First-principles data

HSE06 at r²SCAN's lattice predicts that a defect pair of F at an interstitial site and a P-on-Si substitution (F_i–P_Si) in 4H-SiC (4H, q = 0, Cs symmetry) (remark: further local modes may be missing) has a mean P–C distance (defect P to 4 C neighbours) of 1.833 Å and a mean F–Si distance (defect F to 3 Si neighbours) of 1.871 Å.